Simulation summary

Crystal; Space group; System; Method; Remark; Result
HfTa2TiO8; Cmm2; -; DFT-PBE; -; "near-Fermi-level density of states (DOS, window half-width ≈ 0.4 eV) 0.423 states/eV per atom; spin polarization around the Fermi energy 53.64 %; max. atomic spin moment ms 0.749 μB"
(001)-oriented orthorhombic IrGe surface; Pnma; 6.3 Å film; rev-vdW-DF2; doubtful: the average over energy may be far from the value at the Fermi level itself, and can even change the other way; near-Fermi-level density of states (DOS, window half-width ≈ 0.2 eV) 0.477 states/eV per atom